According to PBEsol + Boltzmann transport, Ni-terminated δ-Ni2Si(100) with a flat, clean surface (cut with its top layer 0.63 Å above the next (Ni) layer, termination variant 1, primitive surface cell) (remark: the same calculation in r2SCAN missed its lab check on pure metals) has a 1 - p (0 for a specular surface) of 0.570, a surface-scattering contribution to the resistivity–thickness product per surface, thick-film limit, averaged over current directions of 12.53 μΩ cm nm, a surface-scattering contribution to the resistivity–thickness product per surface, thick-film limit, current along [010] of 11.24 μΩ cm nm, a surface-scattering contribution to the resistivity–thickness product per surface, thick-film limit, current along [001] of 13.87 μΩ cm nm, a degree of diffuse electron scattering 1 - p without relaxation (0 when purely specular) of 0.542 and a slope of film resistivity versus inverse thickness per surface, thick-film limit, if surface scattering were fully diffuse of 21.96 μΩ cm nm.

At the RPBE level, Al self-diffusion along the Σ11 (113)[1-10] symmetric tilt grain boundary in fcc Al (remark: the same calculation in r2SCAN missed its lab check; may depend on the cell's width) shows an energy barrier for migration of aluminum self-interstitials parallel to [1-10] of 0.09 eV.

According to r2SCAN+SOC + Boltzmann transport with a constant mean free path, PbSr (Cmcm) (r2SCAN structure, axes c < a < b) (remark: the same calculation in r2SCAN missed its lab check; so anisotropic that a polycrystal's value can lie far from the mean) has an apparent charge-carrier density from the modulus of the mean Hall constant at 295 K of 0.616 ×10²² cm⁻³ and a Hall mobility per nm of mean free path at 295 K of 2.57 cm²/(V s).

According to optB88-vdW//r2SCAN+rVV10, the reaction O-H* + MoF6 → O-MoF5* + HF on 4H-SiC(0001) slab with every top-layer silicon atom terminated by one OH group (0.98 nm² cell) (remark: r2SCAN+rVV10 missed its lab check on barriers; a higher saddle may lie on the way; on the hexagonally stacked one of this polytype's two terraces) has an apparent activation energy relative to the separated reactants of -0.06 eV.

At the HSE06 level, N vacancy close to the Si(001)/Si<sub>2</sub>N<sub>2</sub>O interface (1.7 Å into the amorphous Si2N2O from interface 2, at a site bonded to 3 Si) (remark: one site in one model; a nearby site is lower; a lower state of another sort isn't counted; this method missed its lab check) shows a (+1/0) charge transition level above the Si VBM of 0.71 eV, a distance of the (+1/0) trap level below E<sub>C</sub> of Si of 0.42 eV, an E(+1/0) − E<sub>V</sub>, with E<sub>V</sub> of amorphous Si<sub>2</sub>N<sub>2</sub>O of 2.43 eV and a (+1/0) charge transition level below the CBM of amorphous Si<sub>2</sub>N<sub>2</sub>O of 2.58 eV.

At the optB86b-vdW on r2SCAN geometries level, a Ru interstitial defect in B<sub>2</sub>Nb (P6/mmm) (remark: not checked against measurements; it pushes an atom of B off its site) shows a heat of solution of Ru from bulk ruthenium of 6.61 eV.

At the HSE06 (partly with r2SCAN force constants) + T-matrix and Boltzmann transport level, Cu replacing Al in α-Al<sub>2</sub>O<sub>3</sub> (neutral, 2 unpaired electrons, 1e20 defects/cm³, 300 K, relaxation-time approximation) (remark: the same calculation in r2SCAN missed its lab check; leaves out scattering by the defect's spin or reorientation) shows a ν at 50% cumulative κ<sub>L</sub> of 4.5 THz and a phonon mean free path ℓ at which the normalised accumulated κ is 50% of 53 nm.

According to ωB97M-V//ωB97X-D3(BJ), gaseous Ti(vinyl)(OMe)2 (name: dimethoxo(vinyl)titanium) (remark: not checked against measurements) has an IE_ad (rearranged cation structure) of 6.46 eV.